DFT results

hexagonal ThAl₂ (space group No. 194)
functional: r2SCAN, for the best-conducting or the mean polarisation
energy ħω_pl of the lowest plasma resonance (highest-conductivity or mean polarisation): 14.59 eV

tetragonal Cs₂Mg₄In₂P₃ (space group No. 139), wavelength: 633, thickness: 10
functional: r2SCAN, for the best-conducting or the mean polarisation
energy ħω_pl of the lowest plasma resonance (highest-conductivity or mean polarisation): 2.34 eV

BaBiPo8 (space group R-3m)
functional: r2SCAN+rVV10, for the best-conducting or the mean polarisation
energy ħω_pl of the lowest plasma resonance (highest-conductivity or mean polarisation): 12.66 eV

cubic LuMgRh₂ (space group No. 225)
functional: r2SCAN+rVV10, for the best-conducting or the mean polarisation
energy ħω_pl of the lowest plasma resonance (highest-conductivity or mean polarisation): 12.06 eV

orthorhombic ordered Zr₀.₅Ti₀.₅NiH₃ (space group No. 38)
functional: r2SCAN+rVV10, for the best-conducting or the mean polarisation
energy ħω_pl of the lowest plasma resonance (highest-conductivity or mean polarisation): 19.79 eV

rhombohedral Hf₂SnN₃ (space group No. 166)
functional: r2SCAN+rVV10, for the best-conducting or the mean polarisation
energy ħω_pl of the lowest plasma resonance (highest-conductivity or mean polarisation): 8.90 eV

4Hb-tantalum(IV) selenide, wavelength: 633, thickness: 200
functional: r2SCAN, for the best-conducting or the mean polarisation
energy ħω_pl of the lowest plasma resonance (highest-conductivity or mean polarisation): 20.74 eV

tetragonal sodium monogermanide (space group No. 123)
functional: r2SCAN, for the best-conducting or the mean polarisation
energy ħω_pl of the lowest plasma resonance (highest-conductivity or mean polarisation): 3.95 eV

1T-NiTe2 (space group P-3m1)
functional: r2SCAN+rVV10, for the best-conducting or the mean polarisation
energy ħω_pl of the lowest plasma resonance (highest-conductivity or mean polarisation): 18.46 eV

Rb6SeI (space group Amm2), wavelength: 633, thickness: 10
functional: r2SCAN, for the best-conducting or the mean polarisation
energy ħω_pl of the lowest plasma resonance (highest-conductivity or mean polarisation): 1.70 eV

orthorhombic SrNiSn₂ (space group No. 63)
functional: r2SCAN, for the best-conducting or the mean polarisation
remark: above a zero of ε1 at 1.90 eV that is too damped to count
energy ħω_pl of the lowest plasma resonance (highest-conductivity or mean polarisation): 12.53 eV

YTe2 (space group P4/nmm)
functional: r2SCAN, for the best-conducting or the mean polarisation
energy ħω_pl of the lowest plasma resonance (highest-conductivity or mean polarisation): 16.49 eV

tetragonal LuThSb₂Te₂ (space group No. 99)
functional: r2SCAN+rVV10, for the best-conducting or the mean polarisation
energy ħω_pl of the lowest plasma resonance (highest-conductivity or mean polarisation): 15.97 eV

orthorhombic Ta₃CAs (space group No. 63)
functional: r2SCAN, for the best-conducting or the mean polarisation
remark: above a zero of ε1 at 1.98 eV that is too damped to count
energy ħω_pl of the lowest plasma resonance (highest-conductivity or mean polarisation): 22.13 eV

SrAs2 (space group I4/mmm)
functional: r2SCAN+rVV10, for the best-conducting or the mean polarisation
remark: above a zero of ε1 at 5.82 eV that is too damped to count
energy ħω_pl of the lowest plasma resonance (highest-conductivity or mean polarisation): 13.80 eV

Y2NH2 (space group P-3m1), wavelength: 633, thickness: 10
functional: PBE, for the best-conducting or the mean polarisation
energy ħω_pl of the lowest plasma resonance (highest-conductivity or mean polarisation): 13.12 eV
threshold energy for interband transitions to give ε″ = 1 (most conductive or averaged polarisation): 0.89 eV

rhombohedral TiNbC (space group No. 160)
functional: r2SCAN, for the best-conducting or the mean polarisation
energy ħω_pl of the lowest plasma resonance (highest-conductivity or mean polarisation): 12.96 eV

tetragonal Rh₄SiP (space group No. 123)
functional: r2SCAN, for the best-conducting or the mean polarisation
energy ħω_pl of the lowest plasma resonance (highest-conductivity or mean polarisation): 22.14 eV

rhombohedral Li₉Cu₅Si₅ (space group No. 160)
functional: r2SCAN, for the best-conducting or the mean polarisation
remark: above a zero of ε1 at 2.02 eV that is too damped to count
energy ħω_pl of the lowest plasma resonance (highest-conductivity or mean polarisation): 15.78 eV

rhombohedral Mg₂Ni₃Ge (space group No. 166)
functional: r2SCAN, for the best-conducting or the mean polarisation
remark: above a zero of ε1 at 4.20 eV that is too damped to count
energy ħω_pl of the lowest plasma resonance (highest-conductivity or mean polarisation): 17.07 eV

SrBi2 (space group Cmcm)
functional: r2SCAN, for the best-conducting or the mean polarisation
energy ħω_pl of the lowest plasma resonance (highest-conductivity or mean polarisation): 12.48 eV

cubic BaSn (space group No. 221)
functional: r2SCAN, for the best-conducting or the mean polarisation
energy ħω_pl of the lowest plasma resonance (highest-conductivity or mean polarisation): 9.76 eV

tetragonal Ca₂Mg₂Cd (space group No. 139), wavelength: 532, thickness: 10
functional: PBEsol, for the best-conducting or the mean polarisation
energy ħω_pl of the lowest plasma resonance (highest-conductivity or mean polarisation): 9.76 eV

monoclinic Cs₄PtAu₃ (space group No. 12), wavelength: 1064, thickness: 10
functional: PBEsol, for the best-conducting or the mean polarisation
energy ħω_pl of the lowest plasma resonance (highest-conductivity or mean polarisation): 5.65 eV